Calculated properties

At the DFT-r2SCAN level, the recoil ejection of Cl from the surface of Si(111), with one H on each top Si atom, then modified (added HCl: 1.7 per nm²) (kick along the outward normal to the Cl atom, which has 1 Cl-Si bond to the surface and lies 0.26 Å below the highest atom, 1.15 nm² cell at 0 K) (remark: Bader's method divides the host's own bonds unreliably) shows a mean Bader charge of the Si bonded to it (before the kick) of 0.45 e.